First-principles data

When a surface Co atom (bonded to H and 9 Co; level with the adsorbate-free surface's top heavy atom; one of 2 alike) beside reacted SiH(NMe2)3 (split into C6H18N3Si (on Co) and H (on Co)) on adsorbate-free Co(0001) (coverage 1.19 per nm²) is calculated with r²SCAN ΔSCF on r²SCAN+rVV10 geometries (remark: its lab check passed, but had no case like this; other products may be lower; about the mean of a spin-split line), the core-level Co 2p3/2 binding-energy shift (relative to the substrate's own line) is -0.05 eV, the initial-state part of the Co 2p3/2 shift (relative to the substrate's own line) is -0.06 eV and the final-state (screening) part of the Co 2p3/2 shift (relative to the substrate's own line) is 0.01 eV.